| crystal | symmetry | system | theory | remark | result |
|---|---|---|---|---|---|
| Hf₂ZrNi₂Si₃ | C2/m, no. 12 | - | r2SCAN | - | density of states N(E) averaged over approximately E_F ± 0.4 eV 0.487 states/eV per atom |
| L12 Ni₃Fe | Pm-3m, no. 221 | Ga substitutional on Ni (Ga_Ni), 1 of 24 replaced | PBEsol | - | density of states N(E) averaged over approximately E_F ± 0.4 eV 0.924 states/eV per atom; spin polarization around the Fermi energy -61.31 %; total spin magnetic moment of the cell 36.44 Bohr magnetons; largest local magnetic moment (spin contribution) 2.881 Bohr magnetons |
| Ca₂Pt₃PdGe₄ | P-4m2, no. 115 | neutral Ge vacancy (V_Ge) (site 1 of 3), 30 atoms per supercell | HSE06 | - | density of states N(E) averaged over approximately E_F ± 0.4 eV 0.425 states/eV per atom |
| Sr₃V₂O₅H₂ | Immm, no. 71 | N substitutional on O (N_O) (site 1 of 3), with 20% nitrogen | r2SCAN+D3(BJ) | not the ground state | density of states N(E) averaged over approximately E_F ± 0.4 eV 0.147 states/eV per atom; spin polarization around the Fermi energy 98.41 %; total spin magnetic moment of the cell 3 Bohr magnetons; largest local magnetic moment (spin contribution) 1.222 Bohr magnetons |
| Pd8Sn3Pb | Pm | - | r2SCAN | - | density of states N(E) averaged over approximately E_F ± 0.4 eV 0.347 states/eV per atom |
| La₂Ag₄InGa₃ | P-4m2, no. 115 | - | r2SCAN | - | density of states N(E) averaged over approximately E_F ± 0.4 eV 0.569 states/eV per atom |
| HfZr4C5 | I4/mmm | neutral C interstitial, 50-atom cell | SOGGA | - | density of states N(E) averaged over approximately E_F ± 0.4 eV 0.174 states/eV per atom |
| VMo₂TaS₈ | P3m1, no. 156 | neutral S vacancy (Vac_S) (site 6 of 8), 36 atoms per supercell | rVV10 | - | density of states N(E) averaged over approximately E_F ± 0.4 eV 0.322 states/eV per atom; largest local magnetic moment (spin contribution) 0.803 Bohr magnetons |